DFT results

## H-doped Σ7 (21-30)[0001] symmetric tilt grain boundary of hcp Ru, most stable site, solute coverage of 1 atom per 0.61 nm²
r2SCAN meta-GGA results
shortest H-Ru distance from the solute: 1.88 Å
Bader charge of the H solute: -0.22 e
Voronoi volume of the H solute: 8.9 Å³